Calculated properties

Calculations on the (010) surface plane of ordered Ta0.5Nb0.5P [Pc, No. 7] (4.7 Å slab) with WC (remark: doubtful: it includes the strain energy of another functional's geometry) yield a γ_surf of 2.34 J m⁻².